Simulation summary

| crystal | space group | theory | bulk modulus [GPa] | measured |
|---|---|---|---|---|
| Ba3CdZnSc2As2O5 | I-4m2 | DFT-r2SCAN | 81 | - |
| manganese tin boride (Mn22SnB6) | Fm-3m | DFT-r2SCAN | 111 | - |
| niobium vanadium oxide (Nb7V2O9) | P4/mmm | DFT-r2SCAN | 241 | - |
| Ta2VO6 | Pbcn | DFT-r2SCAN | 164 | - |
| Pd-Hg-Sn compound PdHgSn | F-43m | DFT-r2SCAN | 75 | - |
| Ba10(PO4)6S | P-3 | DFT-r2SCAN | 66 | - |
| Ti-Fe-Rh-Sn compound TiFeRhSn | F-43m | DFT-r2SCAN | 169 | - |
| hexagonal FeInO3 | - | DFT-r2SCAN | 187 | - |
| A15 Cr3Ge | - | DFT-PBEsol | 253 | - |
| strontium gallium antimonide (SrGa2Sb2) | P63/mmc | r²SCAN+rVV10 | 48 | - |
| Ni2Al6O11 | P1 | r²SCAN+U | 216 | - |
| Cr2Se2S | C2/c | r²SCAN+rVV10 | 96 | - |
| scandium palladium hydride (Sc7Pd3H8) | P4/mmm | DFT-r2SCAN | 109 | - |
| LiNbO3-type manganese metastannate | - | DFT-r2SCAN | 183 | MnSnO3 (perovskite, Pnma): bulk modulus 196 GPa (high-pressure phase, extrapolated to zero pressure, diamond-anvil powder XRD) |
| ordered Hf0.5Ti0.5C | R-3m | DFT-r2SCAN | 250 | - |
| hafnium titanium manganese boride (HfTi7MnB18) | R3m | DFT-r2SCAN | 247 | - |
| BiPtRhIrO6 | P2/m | DFT-r2SCAN | 221 | - |
| Fe3(HPO4)(H2PO4)(OH)6·6H2O | P1 | r²SCAN+U+rVV10 | 58 | - |
| tetraphosphorus trisulfide | R3m | r²SCAN+rVV10 | 10 | P4S3 (α, Pnma): bulk modulus 5.9 GPa (298 K, isothermal) |
| Na2FeAlMo2O10 | P-6m2 | DFT-r2SCAN | 73 | - |
| titanium iridium oxide (Ti2IrO6) | P21/c | r²SCAN+U | 245 | - |
| magnesium hafnium oxide (MgHf2O5) | Cmcm | DFT-r2SCAN | 161 | - |
| Ag-Zn-In compound Ag2ZnIn | P4/mmm | r²SCAN+rVV10 | 89 | - |
| GdBiO3 | R-3 | DFT-r2SCAN | 75 | - |